{"formula": "CaTl2Sn", "sg": "P4/mmm", "xc": "AM05", "heat of formation [eV per atom]": -0.33}
{"formula": "Ru3NiPt2Al6", "sg": "Cmmm", "xc": "PET-OMat-S (machine-learned potential)", "heat of formation [eV per atom]": -0.83}
{"formula": "Hg2SeTe", "sg": "P3m1", "xc": "DFT (PBEsol)", "heat of formation [eV per atom]": -0.16}
{"formula": "SnWO5", "sg": "I4mm", "xc": "DFT (PBEsol)", "remark": "doubtful: it includes the strain energy of another functional's geometry", "heat of formation [eV per atom]": -1.75}